DFT results

hexagonal Ti2AlC (space group P63/mmc), MAX structure, stretched along [10-10] with every other stress component held at zero; r²SCAN (remark: this method missed its lab check; in r2SCAN an instability sets in before the peak); ideal tensile strength (first peak of the true stress): 30.3 GPa; ratio of the ideal strength to the Young's modulus: 0.100
cubic ZrN (zirconium nitride) (space group Fm-3m), under [110] uniaxial tensile stress; r²SCAN (remark: this method missed its lab check; in r2SCAN an instability sets in before the peak); ideal tensile strength (first peak of the true stress): 45.8 GPa; ratio of the ideal strength to the Young's modulus: 0.128
Sc segregated to a substitutional site at the Σ5 (210)[001] STGB in fcc Cu, GB coverage: 1 Sc/(0.14 nm²), loading: tension along the GB normal, T: 0 K, lateral lattice: fixed, bicrystal: 30 sites, min. width: 3.6 Å, GB spacing: 12 Å; PBEsol (remark: not checked against measurements; usually a few % past an instability); ideal tensile strength (the highest normal stress): 13.0 GPa
hexagonal NbSi2 (niobium disilicide) (space group P6222), C40 crystal, stretched in the [10-10] direction, cell otherwise free to relax; r²SCAN (remark: this method missed its lab check); ideal tensile strength (first peak of the true stress): 25.9 GPa; ratio of the ideal strength to the Young's modulus: 0.075
orthorhombic HfO2 (hafnium oxide) (space group Pca21), polar o-phase (b < c < a setting), uniaxial tensile stress along [100], lateral stresses relaxed; PBEsol (remark: the same calculation in r2SCAN missed its lab check; the functionals may not fail in the same way); ideal tensile strength (first peak of the true stress): 13.0 GPa
cubic CuBe (space group Pm-3m), under [110] uniaxial tensile stress; PBEsol (remark: the same calculation in r2SCAN missed its lab check; in r2SCAN an instability sets in before the peak); ideal tensile strength (first peak of the true stress): 30.8 GPa
Ru (space group P63/mmc), ordered alloy with Rh on 1 of 16 Ru sites, neutral Ru15Rh cell of symmetry P-6m2, in tension along [0001], other stresses relaxed; r²SCAN (remark: not checked against measurements; earlier instabilities weren't tested; the pure host has one before its peak); ideal tensile strength (first peak of the true stress): 40.7 GPa; engineering tensile strain at the peak stress: 10 %; change in the ideal tensile strength from the pure host's: -10.4 %
cubic RuSi (ruthenium monosilicide) (space group Pm-3m), under [210] uniaxial tensile stress; PBEsol (remark: the same calculation in r2SCAN missed its lab check; in r2SCAN an instability sets in before the peak); ideal tensile strength (first peak of the true stress): 29.4 GPa
cubic Ag (silver) (space group Fm-3m), under [100] uniaxial tensile stress; RPBE (remark: the same calculation in r2SCAN missed its lab check; in r2SCAN an instability sets in before the peak); ideal tensile strength (first peak of the true stress): 10.2 GPa
tetragonal TaAl3 (tantalum trialuminide) (space group I4/mmm), D0_22, constant P = 4 GPa, tension ∥ [001], other stress components relaxed, stress and strain relative to the hydrostatically compressed cell; PBEsol (remark: not checked against measurements; in r2SCAN an instability sets in before the peak); ideal tensile strength (first peak of the true stress): 35.9 GPa; engineering tensile strain at the peak stress: 25 %
cubic GaN (gallium nitride) (space group F-43m), under [110] uniaxial tensile stress; HSE06 on r2SCAN geometries (remark: the same calculation in r2SCAN missed its lab check); ideal tensile strength (estimated at r2SCAN's peak strain): 35.8 GPa
cubic V (vanadium) (space group Im-3m), under [111] uniaxial tensile stress; PBEsol (remark: the same calculation in r2SCAN missed its lab check; in r2SCAN an instability sets in before the peak); ideal tensile strength (first peak of the true stress): 34.3 GPa
Σ3 (112) symmetric tilt grain boundary about [1-10] in CsCl-type NiAl, 44-site bicrystal supercell, smallest width 4.0 Å, 13 Å between boundaries, stretched along the boundary normal at 0 K with lateral dimensions fixed, 450 eV energy cutoff; r²SCAN (remark: not checked against measurements; usually a few % past an instability); ideal tensile strength (the highest normal stress): 25.3 GPa
Mo (molybdenum) (space group Im-3m), ordered alloy with Re substituting for 1 of 16 Mo atoms, neutral Mo15Re supercell, space group Pm-3m, uniaxial tension along [100], transverse stresses relaxed; r²SCAN (remark: not checked against measurements; earlier instabilities weren't tested); ideal tensile strength (first peak of the true stress): 30.6 GPa; engineering tensile strain at the peak stress: 12.5 %; change in the ideal tensile strength from the pure host's: -3.0 %
Ge (germanium) (space group Fd-3m), ordered alloy with In substituting for 1 of 16 Ge atoms, charge-neutral Ge15In cell with F-43m symmetry, under [111] uniaxial tensile stress, remaining stresses zero; r²SCAN (remark: not checked against measurements; earlier instabilities weren't tested); ideal tensile strength (first peak of the true stress): 12.8 GPa; engineering tensile strain at the peak stress: 17.5 %; change in the ideal tensile strength from the pure host's: -12.1 %
Co (space group Fm-3m), in tension along [110], other stresses relaxed; r²SCAN (remark: the same calculation in PBEsol missed its lab check; in PBEsol an instability sets in before the peak); ideal tensile strength (first peak of the true stress): 10.9 GPa